First-principles data

(Sr, Hf) co-substituted perovskite CaTiO3 (1 Sr on Ca sites and 1 Hf on Ti sites per 8 formula units), one special quasirandom structure, stress-free / HSE06 on r2SCAN+rVV10 geometries (remark: not checked against measurements; the perovskite cell's tilts and polarity may come from its cation order) / formation energy relative to 0.875 perovskite CaTiO3 + 0.125 perovskite SrHfO3 54.3 meV per formula unit